Calculated properties

r2SCAN run on Hf2WSi2 [#127] finished: density = 12.01 g/cm³, energy above competing phases = -8 meV/atom, cohesive energy = 6.75 eV/atom, states at Fermi level = 0.25 per eV per atom
r2SCAN+rVV10 run on Suzuki-type Li6MgCl8 [#225] finished: density = 2.19 g/cm³, energy above competing phases = -1 meV/atom, cohesive energy = 3.62 eV/atom